Calculations on Pm-3m TbMg (111) on Fm-3m HfO2 (111) with r2SCAN+rVV10 (remark: this method failed a lab check: work of separation) yield a work of separation of 1.25 J/m². With r2SCAN+rVV10, we obtain for F-43m CuBr (110) on I-42d CuGaSe2 (110) a work of separation of 0.648 J/m², a shortest distance across of 2.31 Å and an interface dipole of 0.0246 eV.